Computed values

Compound  Space group  Case  Method  Remark  Result
α-cristobalite SiO₂(101) with 4.9 Q³ silanols/nm²  -  O atom (in CF2O; bonded to C, and to Si of the surface) of reacted COF2 (turned into CHF2O2 (with OH from the slab, on Si)), areal coverage of 0.61 per square nanometer  PBEsol ΔSCF on r2SCAN+rVV10 geometries  its lab check passed, but had no case like this; other products may be lower  O 1s XPS binding energy referred to the vacuum level of the surface before adsorption and calibrated to a single measured peak 538.90 eV; O 1s binding energy shift relative to the substrate peak 0.95 eV
amorphous phase of In-Ga-Zn-O with 3:2:1 cation stoichiometry  -  Ga atom (neighbours O at 1.86, 1.89, 1.91 and 2.04 Å; H at 1.81 Å; nearest metal In at 3.04 Å; 1.81 Å from the defect) at interstitial H (charge -1; as H on metal; nearest metals Ga at 1.8 Å, In at 2.0 Å, Zn at 2.4 Å, In at 2.5 Å and Ga at 2.8 Å)  LAK on r2SCAN geometries  such values missed their lab check; a learned potential made the glass; usually not the lowest form at this charge; includes a lasting rearrangement of the glass  ⁷¹Ga quadrupolar coupling constant C_Q 18.3 MHz; asymmetry parameter η of the electric field gradient tensor 0.34
monoclinic Ga₂O₃  -  gallium–oxygen divacancy (V_Ga–V_O), charge 0, spin 1/2, on the Ga site with 4 O at a mean 1.84 Å and the O site with 3 Ga at a mean 1.91 Å, about Cs symmetry, nucleus: Ga with 6 O at 1.91 to 2.14 Å, 1.98 Å from the atom with the most spin, mean of 2 alike  r2SCAN on HSE06 geometries  -  ⁶⁹Ga quadrupole coupling constant 13.5 MHz; atomic spin population (Voronoi partitioning) -0.007 electrons
C  Fd3̄m, no. 227  diffusion of interstitial titanium, path: the lowest for long-range travel, charge 0  PBEsol  -  diffusion barrier 1.53 eV
N on O's site in amorphous In-Ga-Zn oxide (In:Ga:Zn = 3:1:2)  -  at an O site originally bonded to Zn at 1.94 Å, Ga at 1.95 Å, Zn at 2.06 Å, In at 2.24 Å  r2SCAN  a learned potential made the glass; not checked against measurements, and a related check on crystals missed; the RPA puts such levels lower in energy; one site in one model; may include the glass's own relaxation  (+1/-1) transition level below the conduction band 0.57 eV
Si  Fd3̄m, no. 227  ordered alloy with Te on 1 of 16 Si sites, charge-neutral Si₁₅Te cell with F4̄3m symmetry, sheared on the (111) plane in the [112̄] direction, remaining stresses relaxed to zero  r2SCAN  -  relative volume change at 17.5% shear strain -1.0 %; relative volume change at 21% shear strain -1.5 %; relative volume change at 24.5% shear strain -2.1 %; relative volume change at 28% shear strain -2.6 %; relative volume change at 31.5% shear strain -3.4 %; relative volume change at 35% shear strain -4.2 %
melt-quenched amorphous InGaZnO₄ (quench rate 270 K/ps)  -  In atom (neighbours O at 2.06, 2.12, 2.15 and 2.16 Å; nearest metal Zn at 2.82 Å; 2.1 Å from the defect) at an O vacancy holding one H (charge 0; as H on metal; the missing O was bonded to 1 In, 1 Ga and 1 Zn; nearest metals Zn at 1.7 Å, In at 2.1 Å, Ga at 2.5 Å, Zn at 3.2 Å and Zn at 3.5 Å)  r2SCAN  a learned potential made the glass; this form is never the stable one in HSE06  s contribution to the local spin moment in the PAW sphere 0.034 electrons; on-site p spin magnetisation within the PAW radius 0.043 electrons; d contribution to the atomic spin moment inside the PAW sphere 0.023 electrons
LaCl₃ (101̄0)  -  reaction La(PMe3)* + PMe3(g) → La(PMe3)2* at a top La atom (originally bonded to 8 Cl), periodic surface cell, 1.96 nm² in area  RPBE//r2SCAN+rVV10  not checked against measurements; a state may be metastable  ligand-uptake reaction energy 1.03 eV
freestanding (100)-oriented HfO₂ thin film 6 cation layers thick, cut from the ferroelectric orthorhombic Pca2_1 phase  -  polar axis [001], Cl-substituted surfaces, 1 O per 25 Å² on each face exchanged for 2 Cl apiece  HSE06 on r2SCAN+rVV10 geometries  not checked against measurements; the k-mesh can miss a band edge  average ionization potential of the two surfaces 8.91 eV; electron affinity χ (two-surface average) 3.70 eV; theoretical bandgap energy (counting any surface states) 5.21 eV
substitutional Pt at the Co site 0.9 Å below the Co/Si-terminated CoSi(100) surface  -  -  RPBE on rescaled rev-vdW-DF2 geometries  the same calculation in rev-vdW-DF2 missed its lab check on pure metals  solute segregation energy (zero at the corresponding site 4.3 Å deep, negative where this site is more stable) -0.72 eV
Rh(111) whose terrace holds 1.0 F atoms per nm²  -  etch step *RhF2 + *F → RhF3(g) (the Rh is an adatom, and takes F from the terrace), periodic surface cell, 0.99 nm² in area  r2SCAN+rVV10  r2SCAN+rVV10's magnetism here may be an artefact  TS Bader partial charge on the reacting F atom -0.65 e
α-Al₂O₃  -  iron-on-aluminum substitution (Fe_Al), charge 0, spin 5/2, about C3 symmetry, nucleus: Al with 6 O at 1.85 to 1.98 Å, 3.47 Å from the atom with the most spin, mean of 3 alike  r2SCAN on HSE06 geometries  -  atomic spin population (Voronoi partitioning) 0.004 electrons